formula	symmetry	case	method	remark	result
Ti2CN	I41/amd	chromium hopping between interstitial positions, ordered alloy	PBEsol on r2SCAN geometries	not checked against measurements	diffusion barrier along [100] 0.63 eV; migration barrier in all three dimensions 1.03 eV; formation energy of the highest transition state for Cr migration, referenced to bulk Cr 7.57 eV
diffusion of the pair of substitutional As and a vacancy on Si sites along the (110) twin boundary in MnP-type NiSi	-	-	r2SCAN	not checked against measurements	migration energy barrier in the [001] direction 2.01 eV; migration energy barrier in the [1-10] direction 2.01 eV; lowest-direction migration energy relative to bulk 0.52 eV; migration barrier in the easiest direction minus the bulk's, plus the segregation energy -0.24 eV